First-principles data

Calculations on a Ba substitutional on Ta (BaTa) in Aurivillius-phase strontium bismuth tantalum oxide (space group Cmc2<sub>1</sub>, No. 36) with HSE06 yield a Ba–O nearest-neighbour bond length for charge +1 of 2.45 angstrom, a Ba dopant offset from the lattice site at q = +1 of 1.15 angstrom, a Ba–O nearest-neighbour bond length for charge -1 of 2.40 angstrom, a Ba dopant offset from the lattice site at q = -1 of 1.04 angstrom, a Ba–O nearest-neighbour bond length for charge -3 of 2.39 angstrom and a Ba dopant offset from the lattice site at q = -3 of 0.62 angstrom.